Calculated properties

## GaScCu2O4 in P-3m1, substitutional Ti impurity at the Ga site (TiGa), site fraction 1/4
PBE results
remark: doubtful: the moment doesn't fit the electron count, so bands are partly filled on this k-mesh
total spin moment m_s of the cell: 0.873 μB
maximum local spin moment: 0.702 μB

## La2SrS2Se2 in Cc, substitutional P impurity at the S site (PS) (site 1 of 2), 25% P doping
PBEsol results
remark: doubtful: the moment doesn't fit the electron count, so bands are partly filled on this k-mesh
total spin moment m_s of the cell: 0.500 μB
maximum local spin moment: 0.106 μB